First-principles data

SCAN+rVV10 predicts that Bi4TeSeS in P2_1/m (remark: doubtful: it includes the strain energy of another functional's geometry) has a formation energy of -0.2 eV/atom. DFT-PBEsol gives In3AgRh2Y3 in P-62m a bulk modulus of 98 GPa. DFT-PBEsol gives the point defect V_{Cs}^{0} (14-fold site) in PtCs2P2 in Cmcm (supercell size: 30 atoms) (remark: doubtful) a net spin moment of the cell of 0.272 μB and a largest spin moment on one atom of 0.041 μB. DFT-HSE06 predicts that stannite Cu2HgGeS4 in I-42m has a calculated widest gap near the Fermi level of 1.182 eV and a calculated gap between filled and empty levels of 1.182 eV. As measured, Cu2HgGeS4 (high-temperature orthorhombic, Pmn21) has a band gap of 1.6 eV.